First-principles data

Within HSE06 on r²SCAN geometries, an In atom (bonded to 6 O at 2.05 to 2.34 Å) in low-density a-InGaZnO4 (ρ = 5.24 g/cm³) (pristine, quenched model 5) (remark: such values missed their lab check, which had only other elements; a learned potential made the glass) is found to have a quadrupole coupling C_Q of ¹¹⁵In of -302 MHz.